{"formula": "Ni3CuAl2", "sg": "P3m1", "xc": "mBEEF", "cell volume per atom [A^3/atom]": 11.8}
{"formula": "MgSc2O4", "sg": "Cmce", "xc": "r2SCAN", "cell volume per atom [A^3/atom]": 11.4}